At the Stillinger-Weber (force field) level, ordered Cd₀.₈Hg₀.₂S (I4̄m2) (remark: without LO-TO splitting) shows a highest zone-center phonon of 381 cm-1. At the PBE+D3(BJ) level, NbMoSe4 (Pmma) (remark: without LO-TO splitting) shows a highest zone-center phonon of 325 cm-1. According to GGA-PBE, BaSrBi (Imm2) (remark: without LO-TO splitting) has a highest zone-center phonon of 110 cm-1. At the PBE+D3(BJ) level, ordered In₀.₅Ga₀.₅Se (R3m) (remark: without LO-TO splitting) shows a highest zone-center phonon of 263 cm-1.